DFT results

According to GGA-PBEsol, the (100) surface of CoNiSi4 in P4/nmm (3.8 Å film) has a mean nearest-neighbour distance of 2.283 angstrom, a separation of the film's two opposite outermost atomic planes of 2.030 angstrom and a minimum distance between any two atoms of 2.263 angstrom. At the GGA-PBE level, D023 zirconium trialuminide(100) in I4/mmm (8.0 Å slab) shows a mean nearest-neighbour distance of 2.834 angstrom, a separation of the film's two opposite outermost atomic planes of 6.324 angstrom and a minimum distance between any two atoms of 2.793 angstrom. At the GGA-PBEsol level, Cu2Co(110) in I4/mmm (8.7 Å slab) shows a mean nearest-neighbour distance of 2.416 angstrom, a separation of the film's two opposite outermost atomic planes of 6.965 angstrom and a minimum distance between any two atoms of 2.313 angstrom. At the GGA-PBE level, ordered Sc0.5Ga0.5N(010) in Pmmn (6.7 Å slab) shows a mean nearest-neighbour distance of 2.157 angstrom, a separation of the film's two opposite outermost atomic planes of 4.467 angstrom and a minimum distance between any two atoms of 2.126 angstrom. At the GGA-PBEsol level, the (010) surface of ZrHfSi2 in P21/m (5.6 Å film) shows a mean nearest-neighbour distance of 2.527 angstrom, a separation of the film's two opposite outermost atomic planes of 3.952 angstrom and a minimum distance between any two atoms of 2.401 angstrom. According to GGA-PBEsol, a slab model of the (001) surface of FeCo (parent-cubic {110} orientation, thickness of about 8 Å, with replacement of the outermost iron by manganese) has a mean nearest-neighbour distance of 2.405 angstrom, a thickness excluding van der Waals radii of 5.890 angstrom and a distance from a substituted site to the nearest host atom in the film of 2.405 angstrom. According to GGA-PBE, Cu6Ni(100) in C2/m (4.2 Å slab) has a mean nearest-neighbour distance of 2.478 angstrom, a separation of the film's two opposite outermost atomic planes of 3.334 angstrom and a minimum distance between any two atoms of 2.450 angstrom. According to PBE+D3(BJ), a two-dimensional (2D) nanosheet of CdI2-type iridium ditelluride (3 layers thick) has a mean nearest-neighbour distance of 2.657 angstrom, a thickness excluding van der Waals radii of 13.53 angstrom and an average spacing between adjacent layers of 5.349 angstrom. At the GGA-PBEsol level, the (100) surface of LaFeSi in P4/nmm (8.1 Å film) (remark: doubtful) shows a mean nearest-neighbour distance of 2.431 angstrom, a separation of the film's two opposite outermost atomic planes of 6.558 angstrom and a minimum distance between any two atoms of 2.253 angstrom. At the GGA-PBEsol level, AlZnSc2(110) in Fm-3m (7.1 Å slab) shows a mean nearest-neighbour distance of 2.837 angstrom, a separation of the film's two opposite outermost atomic planes of 4.917 angstrom and a minimum distance between any two atoms of 2.781 angstrom. At the GGA-PBE level, wurtzite zinc(II) sulfide(11-20) (3.8 Å slab) shows a mean nearest-neighbour distance of 2.268 angstrom, a separation of the film's two opposite outermost atomic planes of 2.168 angstrom and a minimum distance between any two atoms of 2.268 angstrom. According to GGA-PBE, ordered Si2.5Ge1.5C(100) in I-4m2 (5.4 Å slab) has a mean nearest-neighbour distance of 2.120 angstrom, a separation of the film's two opposite outermost atomic planes of 4.739 angstrom and a minimum distance between any two atoms of 1.876 angstrom.